HSE06-D3(BJ)//r2SCAN+rVV10 with a ωB97M-V cluster correction predicts that the reaction O-AlMe2* + glycol → O-AlMe(OCH2CH2OH)* + CH4 (co-reactant's ligand exchange; following O-H* + AlMe3 → O-AlMe2* + CH4; the grafted Al is bonded to one O and one OH of the surface) on low-cristobalite SiO₂(101) carrying 4.9 single (Q³) SiOH groups per 100 Å² (simulation box cross-sectional area: 1.63 nm2) (remark: r2SCAN+rVV10 missed its lab check on barriers) has a forward barrier from the adsorbed state of 0.90 eV, a ΔE‡ relative to separated reactants of -0.31 eV and a ΔE‡_rev (adsorbed products → TS) of 1.45 eV.
r2SCAN+rVV10//rev-vdW-DF2 gives the step CH₃NH* → CH₃* + NH* on the tetragonal polymorph of MoSi₂, (110) facet, Mo/Si-terminated (remark: the same calculation in rev-vdW-DF2 missed its lab check) a transition-state energy relative to the adsorbed reactant of 1.60 eV.
HSE06 on r2SCAN geometries gives an O atom (bonded to 2 Ga and 1 Zn; 3.20 Å from the defect) at an O vacancy holding one H (charge +1; as H on metal; the missing O was bonded to 2 Ga and 1 Zn; nearest metals Zn at 1.9 Å, Ga at 2.0 Å, Ga at 2.5 Å, Ga at 3.1 Å and Ga at 3.2 Å) in amorphous gallium-zinc oxide (2:1 Ga:Zn) (remark: such values missed their lab check; a learned potential made the glass; the sign means little, as η is near 1) a ¹⁷O C_Q of 5.21 MHz.
LAK with a full core hole on r2SCAN geometries predicts that an O atom (neighbours Ga at 1.85 Å (which has 4 O), Ga at 1.87 Å (4 O), Zn at 1.89 Å (4 O); 3.71 Å from the defect) at an O vacancy (charge 0; the missing O was bonded to 2 Ga and 1 Zn; nearest metals Zn at 1.5 Å, Ga at 1.8 Å, Ga at 2.1 Å, Zn at 3.1 Å and Zn at 3.3 Å) in a-InGaZnO (In:Ga:Zn = 1:1:2) (remark: such values missed their lab check; a learned potential made the glass; includes a lasting rearrangement of the glass) has an O K-edge absorption onset shift relative to the same atom without the defect of -0.05 eV and an O K-edge absorption centroid shift relative to the same atom without the defect of 0.39 eV.
rev-vdW-DF2 on r2SCAN+rVV10 geometries gives one rhenium atom on an unsupported 1T-TiS₂ monolayer with two sulfur vacancies, one on each side, at the closest possible distance (remark: not checked against measurements; the empty opening is metastable; assumes that the spin changes freely; a lower state that displaces an atom of the sheet isn't counted) an E_b for penetration through the sheet, from the most stable site of 1.26 eV.
hybrid DFT (HSE06) gives the complex formed by a Mg dopant on an Al site and a N dopant on an O site in α-Al₂O₃ [R-3c] (charge +3, spin 1/2, about C1 symmetry, nucleus: O with 1 N at 1.35 Å and 3 Al at 1.97 to 2.15 Å, 1.35 Å from the atom with the most spin) an isotropic ¹⁷O hyperfine constant A_iso of -11.8 MHz, a ¹⁷O dipolar hyperfine coupling T (A∥ = a_iso + 2T) of -19.7 MHz, a ¹⁷O quadrupole coupling constant of -12.3 MHz, a quadrupolar asymmetry parameter η_Q of 0.25, a Voronoi atomic spin population ρ of 0.097 electrons and a site-projected net spin of s character (PAW sphere) of 0.002 electrons.
rev-vdW-DF2 gives an isolated Ti adatom on monolayer MoS₂ under 1.5% biaxial tensile strain (remark: the same calculation in r2SCAN+rVV10 missed its lab check on barriers; the adatom is metastable, as it's lower once it enters or rearranges the surface; it may sink or react before it hops; assumes that the spin changes freely along the path; functionals disagree on its spin) an activation energy for adatom hopping along the easiest direction of 0.683 eV.
G0W0@ωB97X-D3(BJ)//ωB97X-D3(BJ) predicts that gaseous SiH3(dmae) (name: (2-dimethylaminoethoxy)silane) has an E_B of occupied level 13 (numbered from the HOMO, degenerate levels grouped) of 16.9 eV, an E_B of occupied level 14 (numbered from the HOMO, degenerate levels grouped) of 17.8 eV and an E_B of occupied level 15 (numbered from the HOMO, degenerate levels grouped) of 19.7 eV.
r2SCAN on HSE06 geometries predicts that the complex formed by a P dopant on a N site and a P dopant on a N site in α-GaN (charge +1, spin 1/2, about Cs symmetry, nucleus: Ga with 3 N at 1.92 to 1.93 Å and 1 P at 2.24 Å, 2.24 Å from the atom with the most spin, mean of 2 alike) (remark: this charge is never the stable one; the isotropic part lacks core polarization; in a test radical the isotropic part was over 25% off the all-electron value) has an isotropic hyperfine parameter a(⁶⁹Ga) of -27.1 MHz and an axial hyperfine coupling constant b of ⁶⁹Ga (with A∥ = a + 2b) of -1.50 MHz.
RPBE on r2SCAN geometries predicts that Ir diffusion by exchange with a vacancy in cubic RuAl [Pm-3m] (on the Ru sublattice, in a pair with one Ru vacancy) (remark: not checked against measurements; activation energies built on it missed their lab check) has a 3D migration barrier of 2.41 eV and a peak energy of the highest impurity–vacancy exchange step, measured from the most strongly bound impurity–vacancy pair of 2.41 eV.
r2SCAN+rVV10 gives WZ ZnO(0001) between (0001)-oriented zirconium plates with no voltage across them (thickness 8 cation planes, hcp Zr electrodes strained to the film's lattice, monodomain) (remark: not checked against measurements; an interface reacted; sensitive to the k-mesh; a band edge is near the Fermi level in r2SCAN+rVV10, so carriers may spill into the film) an electric flux density D at mid-thickness of the film of 84.6 μC/cm².
RPBE ΔSCF on r2SCAN+rVV10 geometries gives a Si atom (bonded to 2 C and 2 Cl, and to N of the surface) of intact adsorbed SiMe2Cl2 on clean TiN(100) surface (θ = 0.86 nm⁻²) (remark: not checked against measurements; partly dissociated, with a bond stretched by over 18%; at best metastable, as a reacted form is lower) a core-level Si 2p3/2 binding-energy shift (relative to Si bonded to 2 C and 2 Cl in gaseous SiMe2Cl2, after adding the adsorbate-free surface's work function) of -3.22 eV.
HSE06 on r2SCAN geometries gives an O atom (bonded to 1 Ga and 3 Zn at 1.90 to 2.12 Å) in amorphous gallium-zinc oxide (1:2 Ga:Zn) (defect-free, melt-quenched sample 5) (remark: such values missed their lab check; a learned potential made the glass; the sign means little, as η is near 1) a ¹⁷O C_Q of -3.37 MHz.
harmonic transition-state theory on rev-vdW-DF2 predicts that the reaction cyclo[CH(O)CH2CH2CHCHCH2CH2CH]* → cyclo[CCH(O)CH2CH2CHCHCH2CH2]* + H* on Ir(100) (remark: this method missed its lab check on barriers; no saddle was found on the path) has a log10 of the forward rate constant in s⁻¹ at 200 °C of 13.0, a log10 of the forward rate constant in s⁻¹ at 300 °C of 13.1, a log10 of the forward rate constant in s⁻¹ at 400 °C of 13.1 and a log10 of the reverse reaction rate per site in s⁻¹ at unit coverages and 300 °C of 3.7.
RPBE on r2SCAN geometries predicts that Ca diffusion by exchange with a vacancy in cubic Ni₃Si [Pm-3m] (on the Ni sublattice, in a pair with one Ni vacancy) (remark: not checked against measurements; activation energies built on it missed their lab check) has a 3D migration barrier of 1.77 eV and a peak energy of the highest impurity–vacancy exchange step, measured from the most strongly bound impurity–vacancy pair of 1.77 eV.
LC-ωPBE-D3(BJ)/SMD//B3LYP-D4 predicts that the aqueous cleavage of the Ta-O bond of TaO(OH)2-OTaO(OH)2 (a cluster model of Ta2O5) by H3PO4 (4 further explicit waters, etchant at 1 mol/L, a path on which the metal first binds the new group) (remark: this method missed its lab check; the change with temperature is unreliable; the metal has fewer neighbors than in many solids, so may react far more easily than its film; the metal may hold too few waters; ωB97M-V's barriers on metals are below measured ones; forms with a further bridge, which can be much lower, were left out) has a log10 k (Eyring, per bond, k in s⁻¹, 80 °C, 1 M etchant) of 3.4 and a log10 k (Eyring, per bond, k in s⁻¹, 160 °C, 1 M etchant) of 5.0.